First-principles data

Ta3AlC2 MAX phase by PET-OMAD-S (machine-learned potential) (remark: without LO-TO splitting) -> highest phonon wavenumber at q = 0 (without LO–TO splitting) 653 cm⁻¹
AuHg2BSe2S2 [Pmn21] by SevenNet-l3i5 (machine-learned potential) (remark: doubtful: it relaxed to a cell whose proportions differ from the given one's by over 8%; without LO-TO splitting) -> highest phonon wavenumber at q = 0 (without LO–TO splitting) 625 cm⁻¹
Sn3S2Se4 [P-3m1] by rVV10 (remark: without LO-TO splitting) -> highest phonon wavenumber at q = 0 (without LO–TO splitting) 297 cm⁻¹
Zr2BiSb [R3m], -2.25% uniaxial strain along [0001] by r2SCAN meta-GGA (remark: without LO-TO splitting) -> highest phonon wavenumber at q = 0 (without LO–TO splitting) 216 cm⁻¹
zinc tin antimonide [I-42d] by DFT (PBEsol) (remark: without LO-TO splitting) -> highest phonon wavenumber at q = 0 (without LO–TO splitting) 201 cm⁻¹
SrHg3Ga [I4mm], on the lattice of SrZn3Ga by DFT (PBEsol) (remark: without LO-TO splitting) -> highest phonon wavenumber at q = 0 (without LO–TO splitting) 292 cm⁻¹
Pb2CdSnTe4 [P4mm], -2.4% biaxial strain in the (110) plane by DFT (PBEsol) (remark: without LO-TO splitting) -> highest phonon wavenumber at q = 0 (without LO–TO splitting) 135 cm⁻¹
VMoPtNi [Pmmm] by PET-OMat-S (machine-learned potential) (remark: without LO-TO splitting) -> highest phonon wavenumber at q = 0 (without LO–TO splitting) 233 cm⁻¹
InGaSb2O8 [P-1] by DFT (PBEsol) (remark: without LO-TO splitting) -> highest phonon wavenumber at q = 0 (without LO–TO splitting) 753 cm⁻¹
SrCaCu2As2 [P-3m1] by r2SCAN meta-GGA (remark: without LO-TO splitting) -> highest phonon wavenumber at q = 0 (without LO–TO splitting) 223 cm⁻¹
Al4N3P [Pm], -1.5% biaxial strain in the (001) plane by DFT (PBEsol) (remark: without LO-TO splitting) -> highest phonon wavenumber at q = 0 (without LO–TO splitting) 725 cm⁻¹
Cd4HgS4Te [Imm2], +2% biaxial strain in the (001) plane by Stillinger-Weber (force field) (remark: without LO-TO splitting) -> highest phonon wavenumber at q = 0 (without LO–TO splitting) 372 cm⁻¹